Computed values

Crystal & Symmetry & Theory & Result \\
\hline
Ag4Sr5Zn & P4/mmm & DFT-r2SCAN & unscreened free-carrier plasma energy ħω_p 4.81 eV; unscreened plasma energy (minimum over polarisation directions) 4.55 eV; lowest bulk plasmon energy 7.17 eV; plasmonic FOM (−Re ε/Im ε) at 633 nm 0.15; total solar absorptance of an opaque surface 37 %; daylight transmission at 10 nm thickness 44 % \\
LaCu5Ga2 & Immm & DFT-r2SCAN & unscreened free-carrier plasma energy ħω_p 5.15 eV; unscreened plasma energy (minimum over polarisation directions) 4.63 eV; lowest bulk plasmon energy 13.29 eV; plasmonic FOM (−Re ε/Im ε) at 633 nm 1.3; total solar absorptance of an opaque surface 29 %; daylight transmission at 10 nm thickness 39 % \\
Mg2Al & P-62m & DFT-r2SCAN & unscreened free-carrier plasma energy ħω_p 6.99 eV; unscreened plasma energy (minimum over polarisation directions) 6.62 eV; lowest bulk plasmon energy 12.48 eV; plasmonic FOM (−Re ε/Im ε) at 633 nm 1.4; total solar absorptance of an opaque surface 18 %; daylight transmission at 10 nm thickness 13 % \\
As4CuGe2Si & Fmm2 & DFT-r2SCAN & unscreened free-carrier plasma energy ħω_p 3.60 eV; unscreened plasma energy (minimum over polarisation directions) 2.27 eV; lowest bulk plasmon energy 17.11 eV; total solar absorptance of an opaque surface 59 %; daylight transmission at 10 nm thickness 32 %; bandwidth of hyperbolic dispersion 0.39 eV \\
Pd5SeTl & P4/mmm & DFT-r2SCAN & unscreened free-carrier plasma energy ħω_p 3.42 eV; unscreened plasma energy (minimum over polarisation directions) 3.33 eV; plasmonic FOM (−Re ε/Im ε) at 633 nm 0.28; total solar absorptance of an opaque surface 40 %; daylight transmission at 10 nm thickness 23 %; bandwidth of hyperbolic dispersion 0.00 eV \\
CuFe2Rh & P4/mmm & DFT-r2SCAN & unscreened free-carrier plasma energy ħω_p 6.00 eV; plasmonic FOM (−Re ε/Im ε) at 633 nm 0.40; total solar absorptance of an opaque surface 35 %; daylight transmission at 10 nm thickness 21 %; bandwidth of hyperbolic dispersion 0.00 eV; ⟨ε_2^inter⟩ (800–2500 nm) 30 \\
Al4Sr3Zn2 & C2/m & DFT-r2SCAN & unscreened free-carrier plasma energy ħω_p 3.15 eV; unscreened plasma energy (minimum over polarisation directions) 2.31 eV; lowest bulk plasmon energy 11.45 eV; plasmonic FOM (−Re ε/Im ε) at 633 nm 0.15; total solar absorptance of an opaque surface 43 %; daylight transmission at 10 nm thickness 28 % \\
CHfSnZr & P-3m1 & DFT-r2SCAN & unscreened free-carrier plasma energy ħω_p 4.96 eV; unscreened plasma energy (minimum over polarisation directions) 3.53 eV; lowest bulk plasmon energy 17.13 eV; total solar absorptance of an opaque surface 46 %; daylight transmission at 10 nm thickness 27 %; bandwidth of hyperbolic dispersion 0.00 eV \\
Ni5VZn2 & I4/mmm & DFT-r2SCAN & unscreened free-carrier plasma energy ħω_p 2.99 eV; unscreened plasma energy (minimum over polarisation directions) 2.82 eV; lowest bulk plasmon energy 12.53 eV; plasmonic FOM (−Re ε/Im ε) at 633 nm 0.21; total solar absorptance of an opaque surface 33 %; daylight transmission at 10 nm thickness 11 % \\
BaLaRu2Ge2 & P4mm & DFT-r2SCAN & unscreened free-carrier plasma energy ħω_p 2.32 eV; lowest bulk plasmon energy 12.08 eV; total solar absorptance of an opaque surface 53 %; daylight transmission at 10 nm thickness 30 %; bandwidth of hyperbolic dispersion 0.00 eV; ⟨ε_2^inter⟩ (800–2500 nm) 20 \\
La6NiRuIn2 & R-3 & DFT-r2SCAN & unscreened free-carrier plasma energy ħω_p 2.86 eV; lowest bulk plasmon energy 10.98 eV; plasmonic FOM (−Re ε/Im ε) at 633 nm 0.11; total solar absorptance of an opaque surface 42 %; daylight transmission at 10 nm thickness 25 %; bandwidth of hyperbolic dispersion 0.00 eV \\
HoMo3B7 & Pnma & DFT-r2SCAN & unscreened free-carrier plasma energy ħω_p 2.88 eV; unscreened plasma energy (minimum over polarisation directions) 2.33 eV; lowest bulk plasmon energy 22.28 eV; total solar absorptance of an opaque surface 45 %; daylight transmission at 10 nm thickness 21 %; bandwidth of hyperbolic dispersion 0.00 eV \\